Simulation summary

compound, functional, interfacial energy σ [J/m^2]
Y5Ge3/CdZnTe2(001), r²SCAN, -0.70